Computed values

| formula | space group | system | functional | remark | result |
|---|---|---|---|---|---|
| Ag1 Pd2 Sn1 | Fm$\bar{3}$m | - | r2SCAN+SOC | - | average DOS within approximately ±0.2 eV of the Fermi level 0.367 states/eV per atom |
| Ag2 Ga2 S1 Se3 | C2 | - | HSE06 hybrid DFT | - | lattice parameter a 12.35 Å; lattice constant b 6.003 Å; unit cell dimension c 5.923 Å; crystal density 5.347 g/cm^3; average nearest-neighbour interatomic distance 2.412 Å; β (conventional cell) 118.0 deg |
| C1 N3 Nb2 Ta2 | Pmm2 | - | SCAN | - | average DOS within approximately ±0.2 eV of the Fermi level 0.403 states/eV per atom |
| calcite (calcium carbonate) | - | +1.5% isotropic strain within the (10$\bar{1}$0) plane | DFT (PBEsol) | - | calculated VBM–CBM gap 4.95 eV |
| Mn1 Ta1 V2 | Immm | - | HSE06 hybrid DFT | - | aggregate shear-wave velocity V$_S$ 3.158 km/s; θ$_D$ from elastic constants 440.1 K |
| Cu1 Hf1 Zr1 | P4/mmm | lattice parameters set to HfTiCu values | HSE06 hybrid DFT | - | calculated VBM–CBM gap 0.00 eV |
| ScIrSi3 | I4mm | on the lattice of YIrSi3 | PET-OMat-S (machine-learned potential) | without LO-TO splitting | highest optical phonon frequency at Γ 414 1/cm |
| Ga1 Ir1 Sr1 Zn1 | R3m | - | r2SCAN meta-GGA | - | crystal density 7.649 g/cm^3; average nearest-neighbour interatomic distance 2.679 Å; lattice parameter a 4.333 Å; unit cell dimension c 16.62 Å; ⟨d⟩ from the Ir site to its 6 NNs 2.556 Å |
| Ge4 Mg2 S1 Se3 Te2 | Cm | - | DFT (PBEsol) | - | atomic volume 22.6 A^3/atom |
| LuNbS4 | C2/c | - | r2SCAN meta-GGA | without LO-TO splitting | highest optical phonon frequency at Γ 437 1/cm |
| rutile SnO2 | P42/mnm | +1% biaxial strain in the (100) plane | rigid-ion Morse (force field) | - | E(ε) − E(0) 2.386 meV per atom; avg. in-plane stress (+ = tension) 3.167 GPa |
| half-Heusler TiPtGe | F$\bar{4}$3m | - | DFT (PBEsol) | - | min. optical phonon freq. at Γ (imag. as negative) 198.6 1/cm; mean high-frequency relative permittivity 19.17; n$_∞$ (orientational average) 4.379; n$_e$ − n$_o$ 0.000 |